DFT results

## dicobalt hexacarbonyl tert-butylacetylene adsorbed on Si(111), with one Cl on each top Si atom, coverage 0.87 per nm², intact
r²SCAN+rVV10 results
shortest nonbonded distance from adsorbate H to surface Cl: 2.70 Å
largest change in Co-Co bond length on adsorption: 0.010 Å